First-principles data

1. surface-fluorinated monoclinic HfO2(001) bearing 7.6 bridging fluorine atoms per square nanometer, F atom (bonded to C; one of 2 alike) of intact adsorbed CHF3, 0.95 nm⁻² coverage: PBEsol ΔSCF on r2SCAN+rVV10 geometries (remark: its lab check passed, but had no case like this; one of several forms of this termination; the surface is metastable, as it has a lower form) E_B(F 1s) (adsorbate-free surface E_vac = 0, calibrated to one experimental line) 694.22 eV
2. AlN(0001), with three F for every four top Al atoms, surface F atom (bonded to Al; 0.1 Å below the adsorbate-free surface's top heavy atom; one of 3 alike) beside reacted HBr (split into Br (on Al) and H (on F)), coverage 1.00 per nm²: PBEsol ΔSCF on r2SCAN+rVV10 geometries (remark: its lab check passed, but had no case like this; the slab has an unscreened polarization field; the slab's own field lowers the top's lines by roughly 0.55 eV against the substrate's; other products may be lower) E_B(F 1s) (adsorbate-free surface E_vac = 0, calibrated to one experimental line) 690.43 eV